Compound & Symmetry & Functional & ΔH$_{f}$ [eV/atom] & experimental value \\
\hline
LaPd & Cmcm & HSE & -0.96 & formation enthalpy -150 kJ/mol, or -0.79 eV/atom (298 K, high temperature calorimetry) \\